At the r2SCAN+rVV10 level, CsZn4Sb3 (P4/mmm, #123) shows a compression modulus of 32 GPa.
According to r2SCAN+rVV10, pyrite-type CdS2 has a compression modulus of 71 GPa.